CsHoSiS4 in P212121 by HSE (remark: 4f levels left out) → calculated lowest direct bandgap 4.01 eV
Hf$_{4}$NiGe$_{4}$ in Pnma, no. 62, (031) slab, spin-unpolarized by GGA-PBEsol → surface energy per unit area 1.8 J/m^2
TlSmTe$_{2}$ in R$\bar{3}$m, no. 166, start: r²SCAN by GW (G0W0@r2SCAN) (remark: 4f levels left out) → calculated bandgap energy 1.4 eV
LiAgMgI$_{4}$ in I$\bar{4}$, no. 82 by r²SCAN → heat of formation -1.0 eV per atom
Pb2O3 in P21/c, (100) surface by r2SCAN+rVV10 → ionization potential (IP) 5.7 eV
LaNi2Al3 in P6/mmm by r²SCAN → charge-current spin polarization P$_{j}$ (majority spin positive) 0.00 %, minimum plasma frequency over all directions 4.79 eV, largest principal value of the plasma frequency tensor 4.97 eV, ρ × λ 11.3 10⁻¹⁶ Ω m², ρ × λ (best axis) 10.9 10⁻¹⁶ Ω m², highest ρλ among the transport axes 12.3 10⁻¹⁶ Ω m²
BaSr$_{2}$O$_{3}$ in P$\bar{3}$m1, no. 164, Cs replacing Ba ($\mathrm{Cs_{Ba}}$) by r2SCAN, against HSE06's band edges → acceptor energy level E$_{A}$ measured from the top of the valence band 0.99 eV, deepest defect energy level (above the VBM or below the CBM, whichever is closer) 0.99 eV
SmCrO3 in Pnma, (121) surface by r2SCAN+U (remark: with the H2O split) → H$_{2}$O adsorption energy (ΔE$_{ads}$) at a cationic metal or metalloid center -2.27 eV, cation-site adsorption energy of H$_{2}$O relative to that of NH$_{3}$ -0.83 eV
tetragonal palladium sulfide, H in an interstitial position ($\mathrm{H_{i}}$) by r2SCAN, against HSE06's band edges → E$_{f}$(H_i⁺, E$_{F}$ = E$_{VBM}$) 0.00 eV
AgCuZnSiTeS3 in P1, (100) surface by r²SCAN → surface energy per unit area 0.4 J/m^2
CaZn$_{2}$Al$_{2}$ in I4/mmm, no. 139, (213) slab by r²SCAN → surface energy per unit area 1.2 J/m^2
La$_{7}$ErNb$_{24}$O$_{72}$ in P1, no. 1 by r²SCAN → cell volume per atom 14 Å3/atom
YAgBi$_{2}$ in P4/nmm, no. 129, (001) slab by r2SCAN+rVV10 → surface energy per unit area 0.8 J/m^2
UTiNb$_{2}$O$_{10}$ in Fddd, no. 70, (001) slab by HSE06, as a correction to r2SCAN+rVV10 → HSE06 ionization potential 10.04 eV, electron affinity (EA) from the HSE06 hybrid functional 6.04 eV
Ti4PbC3 in P63/mmc by r2SCAN+rVV10 → bulk modulus K 180 GPa
Cu$_{2}$SnSe$_{2}$S in Cmc2$_{1}$, no. 36 by r²SCAN → modulus of rigidity (G) 26 GPa, Young's modulus E 69 GPa
InGa$_{2}$As$_{3}$ in Cc, no. 9, Sr replacing In ($\mathrm{Sr_{In}}$) by a hydrogen-like model (on r2SCAN+rVV10's band mass) (remark: a hydrogen-like estimate) → acceptor energy level E$_{A}$ measured from the top of the valence band 0.02 eV, deepest defect energy level (above the VBM or below the CBM, whichever is closer) 0.02 eV
Zn$_{3}$BeO$_{4}$ in I$\bar{4}$2m, no. 121 by HSE → calculated bandgap energy 3.4 eV
BaPbOTe in Pnma, no. 62 by HSE → calculated bandgap energy 2.0 eV
Na$_{8}$SnSb$_{4}$ in Fd$\bar{3}$m, no. 227, (111) slab, alternative termination by r2SCAN+rVV10 (remark: may be polar) → surface energy per unit area 0.3 J/m^2
γ-magnesium orthogermanate, (211) slab by r2SCAN+rVV10 → surface energy per unit area 2.1 J/m^2
PbBi$_{2}$S$_{4}$ in Pnma, no. 62 by HSE06 with spin-orbit coupling → E$_{g}$,dir − E$_{g}$ (HSE06+SOC) 0.10 eV, HSE06 band gap reduction due to spin-orbit coupling 0.48 eV
Gd4Zr3O12 in P-1 by r²SCAN (remark: the magnetic order is undecided) → magnetic moment 0.0 μB per atom
Y$_{4}$NiRh$_{3}$ in Pm, no. 6 by r²SCAN → modulus of rigidity (G) 30 GPa, Young's modulus E 82 GPa
Hf3NbMn8 in P3m1, (01-12) surface by r²SCAN → surface energy per unit area 2.4 J/m^2
c-Zr3N4 in I-43d, interstitial Mg by r²SCAN → relaxation volume of one Mg interstitial 38.2 Å3, M$_{tot}$(host cell + one Mg atom) − M$_{tot}$(host cell) 0.00 μ_B
YNiC$_{2}$ in Amm2, no. 38, (111) slab by r²SCAN → r2SCAN E$_{ads}$(H$_{2}$, molecular) -0.23 eV
Cs$_{3}$In$_{2}$Bi$_{2}$ in Immm, no. 71, (001) slab by RPBE (remark: relaxed again to a volume 15% larger than its try's) → hydrogen adsorption energy calculated with the RPBE functional 0.03 eV, OH adsorption energy (RPBE) 0.19 eV, ΔE_H* − ΔE_OH* from RPBE -0.16 eV
BiV3O9 in C2221 by r²SCAN → heat of formation -2.3 eV per atom
AgMg$_{2}$InSe$_{4}$ in Cm, no. 8 by HSE → cell volume per atom 27 Å3/atom
RbSeS$_{4}$ in P$\bar{1}$, no. 2, (010) slab by r2SCAN+rVV10 → surface energy per unit area 0.2 J/m^2
Hf$_{3}$Ru$_{4}$In in Im$\bar{3}$m, no. 229 by r²SCAN → density 13.19 g/cc, energy above the convex hull of competing phases 7 meV atom⁻¹, E$_{coh}$ per atom 6.54 eV per atom, N(E$_{F}$) 0.34 per eV per atom